1. Ca2CdSnS4 in P4/mmm: PW91 near-Fermi-level density of states (DOS, window half-width ≈ 0.2 eV) 0.086 states/eV per atom
2. IrCu3 in Cmmm: DFT-r2SCAN near-Fermi-level density of states (DOS, window half-width ≈ 0.2 eV) 0.532 states/eV per atom, average Fermi velocity 5.402 10⁵ m/s
3. HfSe2 in P6_3/mmc: PBE+D3(BJ) (remark: doubtful) near-Fermi-level density of states (DOS, window half-width ≈ 0.2 eV) 0.158 states/eV per atom
4. TaNbC2 in P3m1, on the lattice of TaNbN2: DFT (LDA) near-Fermi-level density of states (DOS, window half-width ≈ 0.2 eV) 0.643 states/eV per atom, average Fermi velocity 4.253 10⁵ m/s
5. TaRu2Al in P4/mmm: LAK near-Fermi-level density of states (DOS, window half-width ≈ 0.2 eV) 0.188 states/eV per atom, average Fermi velocity 4.826 10⁵ m/s
6. Zr4TaC5 in I4/mmm, -0.8% uniaxial strain along [100]: DFT-PBEsol near-Fermi-level density of states (DOS, window half-width ≈ 0.2 eV) 0.203 states/eV per atom, total energy per atom referenced to zero strain 1.103 meV per atom, applied uniaxial stress (σ > 0 for tension) -3.465 GPa
7. HfSeTe in P3m1: PBE+D3(BJ) near-Fermi-level density of states (DOS, window half-width ≈ 0.2 eV) 0.217 states/eV per atom, average Fermi velocity 4.188 10⁵ m/s, Voigt–Reuss–Hill shear modulus 23.88 GPa, E_Hill 57.34 GPa, C11 87.92 GPa, C12 15.62 GPa
8. Ni4Hg3Sn3 in P2/m, +1.5% biaxial strain in the (001) plane, other dimensions held: DFT (LDA) near-Fermi-level density of states (DOS, window half-width ≈ 0.2 eV) 0.460 states/eV per atom, total energy per atom referenced to zero strain 6.510 meV per atom, mean in-plane stress σ∥ (positive = tensile) 3.860 GPa